Computed values

InGaZnO₄ with an amorphous structure, O atom (bonded to 3 In and 1 Ga; 3.92 Å from the defect) at an O vacancy holding one H (charge +1; as H on metal; the missing O was bonded to 2 Ga and 1 Zn; nearest metals Ga at 1.8 Å, Zn at 2.0 Å, Ga at 2.8 Å, In at 2.9 Å and In at 3.4 Å) / HSE06 on r2SCAN geometries (remark: such values missed their lab check; a learned potential made the glass; includes a lasting rearrangement of the glass) / ¹⁷O quadrupole coupling constant (C_Q) -2.40 MHz